DFT results

Calculations on BaSr5ZrO8 in Immm, no. 71 with SevenNet-l3i5 (machine-learned potential) yield a mean atomic volume of 18 Å³ per atom.